Computed values

| Compound | Symmetry | Theory | Remark | Result |
|---|---|---|---|---|
| Rb3Cd2MnCl9 | P-3m1 | r2SCAN+U+rVV10 | - | magnetic moment per atom 0.00 Bohr magnetons per atom |
| TiNbGaN | P-6m2, No. 187 | r2SCAN | - | unscreened Drude plasma energy 4.26 eV; minimum Drude plasma frequency over polarization directions 2.62 eV; lowest plasmon energy 16.31 eV; solar-weighted absorptance of an optically thick sample 44 %; visible light transmission (VLT) through a 10 nm film 18 %; spectral width of the indefinite-permittivity range 0.00 eV |
| Na2RuH6 | Cmcm, No. 63 | r2SCAN | - | ΔEf -0.21 eV/atom |
| Ba3Rh2WO9 | P63/mmc, No. 194 | r2SCAN + spin-orbit coupling | - | valence-band spin splitting 0.00 meV; coefficient α of the SOC-induced valence-band spin splitting 0.00 eV Å; conduction-band spin splitting 0.00 meV; coefficient α of the linear-in-k spin splitting in the conduction band 0.00 eV Å |
| CaMg14VO16 | Pmmm, No. 47 | r2SCAN+U | - | electron effective mass mn* (density of states) 0.37 m_e; effective density of states in the conduction band at room temperature 5.6e+18 per cm³; CB1–CB2 separation within the CBM spin channel 1.59 eV; hole effective mass mp* 35 m_e; hole DOS mass mdh 19 m_e; effective density of states at the valence band edge at room temperature 2e+21 per cm³ |
| Mn2V3O8 | C2/m, No. 12 | r2SCAN+U | - | K/G 3.08; longitudinal sound velocity 6.85 km s⁻¹; vt 3.26 km s⁻¹; Debye-averaged speed of sound 3.67 km s⁻¹; Debye temperature 492 K; minimum lattice thermal conductivity 1.5 W/(m·K) |
| AgPdCl3 | C2/m, No. 12 | r2SCAN+rVV10 | - | E_above_hull 34 meV per atom; atomization energy per atom 2.97 eV/atom; theoretical density 4.83 g/cm3 |
| La4Pb3 | I-43d, No. 220 | r2SCAN | - | σ_abs/V for a small spherical nanoparticle in water at λ = 400–700 nm 15 μm²/μm³; σ_abs/V for a small spherical nanoparticle in water at λ = 700–1350 nm 5.6 μm²/μm³ |
| Ag2Au3Ga2 | C2/m, No. 12 | r2SCAN | - | ΔEf -0.10 eV/atom |
| AuSbF6 | P-1 | r2SCAN | - | E_above_hull 50 meV per atom; atomization energy per atom 3.37 eV/atom; theoretical density 5.48 g/cm3; formation energy with SOC -1.943 eV/atom |
| CaLa3Zn2 | Pmc21 | r2SCAN | - | electric field gradient Vzz at Ca -0.21 ×10²¹ V/m²; EFG asymmetry parameter η at the Ca site 0.54; modulus of the calcium nuclear quadrupole coupling e²Qq/h 0.205 MHz; maximum calcium nuclear quadrupole resonance (NQR) frequency 0.043 MHz |
| ammonium hexafluorotitanate(IV) ((NH4)2TiF6) | P-3m1, No. 164 | r2SCAN+rVV10 | - | theoretical density 2.43 g/cm3 |
| La4Ni2GaGe4 | C2/m, No. 12 | r2SCAN | - | interband ε2 at 0.5 eV 45; interband ε2 at 0.75 eV 43; interband ε2 at 1 eV 35; interband ε2 at 1.25 eV 27; interband ε2 at 1.5 eV 26; interband ε2 at 2 eV 19 |
| CaCd3Br8 | R-3m, No. 166 | r2SCAN+rVV10 shifted to the HSE06 gap | - | ordinary index no at 589 nm (E ⊥ c) 2.00; index of refraction for c-polarized light (589 nm) 1.97 |
| Cs4LaI7 | C2/m, No. 12 | r2SCAN+rVV10 | - | computed direct gap Eg^dir 2.96 eV; computed band gap including spin-orbit coupling 2.71 eV |
| Ca2CuAl2 | Immm | r2SCAN | metallic, and in good metals electrons carry most of the heat | K/G 1.42; longitudinal sound velocity 5.76 km s⁻¹; vt 3.47 km s⁻¹; Debye-averaged speed of sound 3.84 km s⁻¹; Debye temperature 402 K; minimum lattice thermal conductivity 0.87 W/(m·K) |